DFT results

wurtzite GaN (P63mc), Os on Ga's site, charge +2, spin 1/2, about Cs symmetry
functional: PBEsol on HSE06 geometries
spin population summed over all Ga atoms: 0.10 electrons
spin population summed over all N atoms: 0.35 electrons
spin population summed over all Os atoms: 0.55 electrons